Simulation summary

Formula & Case & Theory & Remark & ¹⁷O quadrupolar coupling constant C_Q [MHz] & Quadrupolar asymmetry parameter ηQ \\
\hline
amorphous InGaZnO4 (cooled at 3 K/ps) & O atom (of a hydroxyl; neighbours In at 2.19 Å (which has 6 O), In at 2.20 Å (5 O), In at 2.29 Å (5 O); H at 0.997 Å; 1.0 Å from the defect) at interstitial H (charge +1; as a hydroxyl; nearest metals In at 2.5 Å, In at 2.7 Å, In at 2.7 Å, Zn at 2.7 Å and Ga at 2.7 Å) & LAK on r2SCAN geometries & such values missed their lab check; a learned potential made the glass & -4.87 & 0.19 \\